DFT results

[Ag(C3H2O4)2]3− in water, linear, singlet, ligand bound by 2 carboxyl O; ligand, in any protonation state: malonate
functional: ωB97M-V/SMD//B3LYP-D4 with no outer waters
E_HOMO: -9.152 eV
lowest unoccupied molecular orbital (LUMO) energy (state may be diffuse): 0.850 eV
solvation energy ΔE_solv in implicit solvent: -1438.7 kJ mol⁻¹
dipole moment (origin at the center of mass): 1.18 D

monoanion [Te(C4H3O6)(OH)4]⁻ in water solution, octahedral, singlet, ligand bound by 2 alcohol O, protonated at carboxyl O; ligand, in any protonation state: L-tartrate
functional: ωB97M-V/SMD//B3LYP-D4 with no outer waters
E_HOMO: -9.678 eV
lowest unoccupied molecular orbital (LUMO) energy (state may be diffuse): -0.546 eV
solvation energy ΔE_solv in implicit solvent: -300.0 kJ mol⁻¹
dipole moment (origin at the center of mass): 16.71 D

[Zr(C2H4NO2)(OH)(H2O)4]2+ cation in aqueous media, pentagonal bipyramidal, singlet, ligand bound by 1 O on N and 1 carbonyl O, protonated at amide N; ligand, in any protonation state: acetohydroxamate
functional: ωB97M-V/SMD//B3LYP-D4 with no outer waters
E_HOMO: -9.651 eV
lowest unoccupied molecular orbital (LUMO) energy (state may be diffuse): 0.377 eV
solvation energy ΔE_solv in implicit solvent: -898.8 kJ mol⁻¹
dipole moment (origin at the center of mass): 13.46 D

[Hf(C6H6NO6)(OH)(H2O)3]⁰(aq), dodecahedral, singlet, ligand bound by 1 amine N and 3 carboxyl O; ligand, in any protonation state: nitrilotriacetate
functional: ωB97M-V/SMD//B3LYP-D4 with no outer waters
E_HOMO: -10.124 eV
lowest unoccupied molecular orbital (LUMO) energy (state may be diffuse): 0.571 eV
solvation energy ΔE_solv in implicit solvent: -280.0 kJ mol⁻¹
total dipole μ_tot: 16.46 D